rev-vdW-DF2//r2SCAN+rVV10 predicts that SiH4 adsorbed on bare α-MoO3(010) (coverage 0.77 per nm², reacted: split into SiH2 (on O) and H2 (unbound), 2 Si-H bonds opened and 1 H-H bond formed) (remark: not checked against measurements; electrons probably enter the slab's conduction band, so it's sensitive to the cell and method; other products may be lower) has a reactive adsorption energy from the gas (negative if exothermic) of -2.02 eV.

r2SCAN+rVV10 predicts that SiH2I2 adsorption on Si(100)-2×1 with a single F on each atom of every dimer (coverage 0.85 per nm², reacted: split into SiH2FI (with F from the surface, unbound) and I (on Si), 1 I-Si bond opened) (remark: not checked against measurements; other products may be lower) has a reactive adsorption energy from the gas (negative if exothermic) of -0.89 eV.

RPBE-D3//r2SCAN+rVV10 predicts that SiH4 adsorbed on the clean m-ZrO2(001) surface (coverage 0.93 per nm², reacted: split into SiH3 (on O and Zr) and H (on Zr), 1 Si-H bond opened) (remark: not checked against measurements; the surface is metastable, as it has a lower form; other products may be lower) has a reactive adsorption energy from the gas (negative if exothermic) of -1.19 eV.

r2SCAN+rVV10 gives MoF6 adsorbed on the clean α-Al2O3(0001) surface (coverage 0.73 per nm², reacted: split into MoF4 (on Al and O) and 2 × F (on Al), 2 Mo-F bonds opened) (remark: not checked against measurements; other products may be lower) a reactive adsorption energy from the gas (negative if exothermic) of -4.06 eV.

ωB97M-V//r2SCAN+rVV10 predicts that Si(OEt)4 adsorbed on bare rutile TiO2(110) (coverage 0.87 per nm², reacted: split into SiC6H15O3 (on O and Ti) and C2H5O (on Ti), 1 Si-O bond opened) (remark: not checked against measurements; depends on the slab's thickness; other products may be lower) has a reactive adsorption energy from the gas (negative if exothermic) of -3.02 eV.

rev-vdW-DF2 predicts that WCl6 on an otherwise clean Co(0001) surface (coverage 1.19 per nm², reacted: split into WCl4 (on Co) and 2 × Cl (on Co), 2 W-Cl bonds opened) (remark: the same calculation in r2SCAN+rVV10 missed its lab check; other products may be lower) has a reactive adsorption energy from the gas (negative if exothermic) of -5.17 eV.

r2SCAN+rVV10 gives AlEt3 adsorbed on bare TiN(111), ending in Ti (coverage 1.08 per nm², reacted: split into AlC2H5 (on Ti), C2H2 (on Ti), 4 × H (on Ti) and C2H4 (on Ti), 2 Al-C and 4 C-H bonds opened) (remark: this method missed its lab check; the slab's magnetism is unchecked; the slab's magnetism is probably much exaggerated; counts from the monomer, though the vapour can be largely dimers; other products may be lower) a reactive adsorption energy from the gas (negative if exothermic) of -9.11 eV.

RPBE gives the CF/C54-TiSi2(001) adsorption system with a bare substrate (coverage 0.64 per nm², reacted: split into C (on Si and Ti) and F (on Ti), 1 C-F bond opened) (remark: not checked against measurements; the thin slab distorts; the surface is metastable, as it has a lower form; other products may be lower) a reactive adsorption energy from the gas (negative if exothermic) of -6.93 eV.

r2SCAN+rVV10 gives Ta(NMe2)5 adsorbed on dried amorphous SiO2, with strained, exposed Si and 1.4 free OH per nm² (coverage 0.69 per nm², reacted: split into TaC8H24N4 (on O) and C2H6N (on Si), 1 Ta-N bond opened) (remark: this method missed its lab check; one small patch, and a learned potential made the glass; the surface is metastable, as it has a lower form; other products may be lower) a reactive adsorption energy from the gas (negative if exothermic) of -3.98 eV.

HSE06-D3//r2SCAN+rVV10 predicts that O3 adsorbed on the clean GaN(10-10) surface (coverage 1.01 per nm², reacted: split into O2 (on Ga) and O (on N), 1 O-O bond opened) (remark: not checked against measurements; other products may be lower) has a reactive adsorption energy from the gas (negative if exothermic) of -3.17 eV.

r2SCAN+rVV10 gives ZnEt2 adsorbed on bare θ-TaN(0001), ending in Ta (coverage 1.12 per nm², reacted: split into ZnC2H5 (on Ta) and C2H5 (on Ta), 1 Zn-C bond opened) (remark: this method missed its lab check; the surface is metastable, as it has a lower form; other products may be lower) a reactive adsorption energy from the gas (negative if exothermic) of -4.19 eV.

RPBE-D3//r2SCAN+rVV10 predicts that acetic acid adsorbed on hydroxylated wurtzite ZnO(0001), with 5.6 bridging OH per nm² (coverage 0.92 per nm², reacted: split into C2H3O2 (on Zn) and H (on O), 1 O-H bond opened) (remark: not checked against measurements; the slab has an unscreened polarization field; other products may be lower) has a reactive adsorption energy from the gas (negative if exothermic) of -2.04 eV.

r2SCAN+rVV10 predicts that Sn(NMe2)4 adsorbed on bare Ru(0001) (coverage 0.99 per nm², reacted: split into SnC6H18N3 (on Ru) and C2H6N (on Ru), 1 Sn-N bond opened) (remark: this method missed its lab check; other products may be lower) has a reactive adsorption energy from the gas (negative if exothermic) of -5.52 eV.

r2SCAN+rVV10 gives BCl3 adsorbed on bare β-Si3N4(0001) (coverage 0.67 per nm², reacted: split into BCl2 (on N and Si) and Cl (on Si), 1 B-Cl bond opened) (remark: not checked against measurements; the surface is metastable, as it has a lower form; other products may be lower) a reactive adsorption energy from the gas (negative if exothermic) of -4.39 eV.

r2SCAN+rVV10 predicts that SF4 on an otherwise clean W(110) surface (coverage 0.88 per nm², reacted: split into S (on W) and 4 × F (on W), 4 S-F bonds opened) (remark: this method missed its lab check; other products may be lower) has a reactive adsorption energy from the gas (negative if exothermic) of -11.86 eV.

RPBE-D3//r2SCAN+rVV10 gives SiCl4 on AlN(0001) where each top Al atom carries either NH2 (three in four) or NH3 (one in four) (coverage 1.00 per nm², reacted: split into SiNH2Cl3 (with NH2 from the surface, unbound) and Cl (on Al), 1 Si-Cl bond opened) (remark: not checked against measurements; the slab has an unscreened polarization field; other products may be lower) a reactive adsorption energy from the gas (negative if exothermic) of -1.29 eV.